Simulation summary

According to RPBE, Zr diffusion in bulk Ru (remark: the same calculation in r2SCAN missed its lab check) has a migration barrier of the pair of substitutional Zr and a vacancy on Ru sites of 2.16 eV.